MACE-MPA-0 (machine-learned potential) run on RuCo3PtSi10 (ruthenium cobalt platinum silicide) [Imm2] finished: VRH shear modulus G = 29.50 GPa, isotropic Young's modulus in the Voigt–Reuss–Hill (VRH) scheme = 83.53 GPa, Poisson's ratio ν_H in the Hill approximation = 0.416, polycrystalline longitudinal sound velocity = 5.867 km s⁻¹, polycrystalline transverse sound velocity = 2.227 km s⁻¹, Debye temperature derived from elastic moduli = 311.9 K
DFT-PBE run on WMo3O12, sheet, -2% biaxial strain in its plane (remark: doubtful) finished: ionization potential (IP) = 8.47 eV
DFT-PBEsol run on Sc2GaAlO6 [P-6m2] finished: hole conductivity effective mass (directional harmonic mean) = 1.097 mₑ
DFT-PBEsol run on MgZn4O5 (magnesium zinc oxide) [C2/m], -1.5% biaxial (001) strain at constant perpendicular cell length finished: average electron effective mass = 0.23 mₑ
HSE06@PBE run on CaGa2SnO6 [R-3], at 3 GPa finished: theoretical E_g (direct) = 5.237 eV
PET-OMat-S (machine-learned potential) run on PtCu2Co2 [R3m] finished: VRH shear modulus G = 76.50 GPa, isotropic Young's modulus in the Voigt–Reuss–Hill (VRH) scheme = 200.6 GPa, elastic stiffness coefficient c11 = 324.0 GPa, elastic stiffness coefficient c12 = 131.1 GPa, elastic stiffness coefficient c13 = 100.2 GPa, elastic stiffness coefficient c33 = 288.9 GPa
DFT-PBEsol run on RbKAl2F8 [Cmmm] finished: atomic volume = 13.5 Å³/atom
PET-OMAD-S (machine-learned potential) run on BaPdZnAs2 (barium palladium zinc arsenide) [C2/m], (001) in-plane biaxial strain of +0.8% finished: strain energy = 0.907 meV/atom, average in-plane stress (tensile positive) = 0.855 GPa
MACE-MPA-0 (machine-learned potential) run on Cs2CdSnBr5Cl [Amm2] finished: E_form = -1.42 eV/atom
TPSS run on TaNbN2 (tantalum niobium nitride) [P-6m2], +4.5% strain along the [11-20] axis, no transverse cell relaxation finished: average DOS within approximately ±0.2 eV of the Fermi level = 0.066 states/eV per atom
DFT-PBE run on GeHfO4 [Cmmm], -2.4% strain along the [001] axis, no transverse cell relaxation finished: theoretical E_gap = 1.62 eV
SevenNet-l3i5 (machine-learned potential) run on Cd4SSe3 [P4/mmm] finished: E_form = -0.48 eV/atom